First-principles data

Compound  Symmetry  Case  Theory  Result
zinc-blende InP  F-43m  P on In's site, charge +2, atom: P with 4 P at 2.25 Å, part of the defect  r²SCAN  net Bader charge on P in the ground state 0.09 e; Bader charge difference Δq of P (defective minus pristine crystal) 0.91 e
β-silicon nitride  -  nearest-neighbor P_Si–O_N pair, charge -2, on the N site with 3 Si at 1.73 Å, atom: P with 2 N at 1.79 to 1.80 Å and 1 Si at 2.22 Å, part of the defect  r²SCAN  net Bader charge on P in the ground state 0.62 e